First-principles data

compound	space group	method	remark	result
C9H8S3	P2_12_12_1	r²SCAN+rVV10	-	electrons per atom (filled shells, C 2p) 3.1; electrons per atom (filled shells, H 1s) 0.7; band centre from the valence band top (filled shells, H 1s) -5.67 eV; electrons per atom (filled shells, S 3p) 4.1; band centre from the valence band top (filled shells, S 3p) -2.66 eV
Rb2CrH5	P4/mmm	r²SCAN shifted to the HSE06 gap	-	refractive index at 589 nm (across c) 1.68; refractive index at 589 nm (along c) 1.70
La4IrSe2S	P2/m	r²SCAN+rVV10	-	states at the Fermi level 0.63 per eV per atom
La4SbAs2Se	P2/m	r²SCAN+rVV10	-	absorption of a small sphere in water (400 to 700 nm) 10 μm²/μm³; absorption of a small sphere in water (700 to 1350 nm) 4.4 μm²/μm³
Y3Ni7B2	P6_3/mmc	DFT-r2SCAN	metallic, and in good metals electrons carry most of the heat	bulk over shear modulus 2.01; longitudinal sound speed 5.75 km/s; transverse sound speed 3.14 km/s; mean sound speed 3.50 km/s; Debye temperature 443 K; minimum lattice thermal conductivity 1.2 W/(m K)
CaHfO3	R-3c	DFT-r2SCAN	-	gap slope with pressure 0.1 meV/GPa; computed gap slope with log volume -0.02 eV; computed least direct gap slope with log volume -0.02 eV; hydrostatic bulk modulus 172 GPa
SrCoGe2O6	C2/c	r²SCAN+U	-	hole mass (along c) 15 m_e; hole mass (along b) 32 m_e
Pt3In2	P6_3/mmc	DFT-r2SCAN	-	nearest neighbours (Pt–In) 2.73 Å